## titanium disilicide (TiSi2) (Fddd, #70), C randomly substituted for Si, 2.9 per 100 lattice sites, or 4% of the Si sites, atoms at rest, averaged over directions
r2SCAN + Kubo-Greenwood on PBEsol geometries results
remark: not checked against measurements
electrical resistivity in the T → 0 limit: 30.3 μΩ·cm
residual resistivity per unit defect concentration: 11 μΩ cm per % of sites

## monoclinic HfO2 (P21/c), La on Hf's site, charge +1, spin 1, about C1 symmetry, nucleus: O with 3 Hf at 2.08 to 2.25 Å and 1 O at 2.29 Å, 2.29 Å from the atom with the most spin
r2SCAN on HSE06 geometries results
remark: a lower, rearranged state exists; in a test radical the isotropic part was over 25% off the all-electron value
isotropic ¹⁷O HFCC: -34.2 MHz
¹⁷O dipolar hyperfine coupling T (A∥ = a_iso + 2T): -31.8 MHz